When a Ge DB (Si3≡Ge•) near the relaxed-Si0.75Ge0.25(001)/SiO2 interface (0.5 Å into the Si0.75Ge0.25 from interface 2, total charge 0, reaction: Ge• + H2O → Ge-OH + H) is calculated with RPBE (remark: one path at one site in one model; the released atom ends up bonded, not free; not checked against measurements), the reverse barrier is 0.58 eV.
When the reaction WF6 → WF5* + F* (dissociative adsorption) on unpassivated Mo(110) surface (1.12 nm² slab cell) is calculated with r2SCAN+rVV10 (remark: this method missed its lab check on barriers; a barrierless path may exist; a higher saddle may lie on the way; other bonds change too; the saddle covers only a later part of the step; the saddle covers only part of the step), the reverse barrier is 1.21 eV.